DFT results

Task: estimate the r2SCAN+rVV10 result for an O atom (in C6H15O6Si; bonded to 2 O) of the adsorbed product of the step O-Si(OEt)3* + O3 → O-Si(OEt)2(OCHMe-OOOH)* (earlier: Si(OEt)4 binds at O-H and loses OEt as EtOH) on (101) face of alpha-cristobalite SiO2 carrying 4.9 hydroxyls per square nanometre as single silanols (at a coverage of 0.61/nm²) (remark: the product may have lower forms).
Answer: length of the shortest oxygen–oxygen bond 1.41 Å, maximum O–O bond length 1.47 Å and height z (z = 0 at the top heavy atom of the adsorbate-free surface) 2.4 Å

Q: What does r2SCAN+rVV10 give for an O atom (bonded to 2 O) of intact adsorbed O3 on monoclinic HfO2 (-111) surface after fluorination (18.3 × 10¹⁴ F atoms/cm²) (at a coverage of 0.76/nm²) (remark: the surface is metastable, as it has a lower form)?
A: The length of the shortest oxygen–oxygen bond is 1.24 Å, the maximum O–O bond length is 1.27 Å and the height z (z = 0 at the top heavy atom of the adsorbate-free surface) is 1.2 Å.